Computed values

## PbHCl [P6$_3$/mmc], neutral chlorine monovacancy, 24-atom cell
vdW-DF-C09 results
density of states N(E) averaged over approximately E$_F$ ± 0.4 eV: 0.157 states/eV per atom

## Hg$_2$Cs [Fd$\bar{3}$m], neutral cesium monovacancy, 24-atom cell
PBE results
remark: doubtful
density of states N(E) averaged over approximately E$_F$ ± 0.4 eV: 0.636 states/eV per atom

## Cr3P [I-4], Co substituting for Cr (next to 12 Cr and 2 P), 8.33% Co
PW91 results
density of states N(E) averaged over approximately E$_F$ ± 0.4 eV: 1.041 states/eV per atom

## PbInNb$_6$ [Pm$\bar{3}$]
WC results
density of states N(E) averaged over approximately E$_F$ ± 0.4 eV: 1.288 states/eV per atom

## MoTaSe$_4$ [P$\bar{6}$m2], neutral antisite selenium on the molybdenum sublattice, 24-atom cell
r2SCAN results
density of states N(E) averaged over approximately E$_F$ ± 0.4 eV: 0.484 states/eV per atom

## Bi$_3$Sb$_3$Se$_4$S$_2$ [P3m1], neutral antimony monovacancy (site 3 of 3), 36-atom cell
LDA results
density of states N(E) averaged over approximately E$_F$ ± 0.4 eV: 0.283 states/eV per atom

## Cd$_5$Cu$_2$ [P6$_3$/mmc]
r2SCAN results
density of states N(E) averaged over approximately E$_F$ ± 0.4 eV: 0.240 states/eV per atom

## GeSn$_4$ [C2/m]
r2SCAN results
density of states N(E) averaged over approximately E$_F$ ± 0.4 eV: 0.070 states/eV per atom

## L10 PtPd [P4/mmm], under -0.5% of biaxial strain in the (001) plane
PBEsol results
remark: doubtful
density of states N(E) averaged over approximately E$_F$ ± 0.4 eV: 1.499 states/eV per atom

## SiGe [Iba2], As substituting for Ge, 1 in 16
GFN1-xTB (tight binding) results
density of states N(E) averaged over approximately E$_F$ ± 0.4 eV: 0.203 states/eV per atom

## NbWTe4 [P-6m2, #187], neutral tungsten-on-tellurium antisite (next to 3 Nb), 24 atoms per supercell
LDA results
density of states N(E) averaged over approximately E$_F$ ± 0.4 eV: 0.277 states/eV per atom

## HfZrCN [R3m]
LDA results
density of states N(E) averaged over approximately E$_F$ ± 0.4 eV: 0.243 states/eV per atom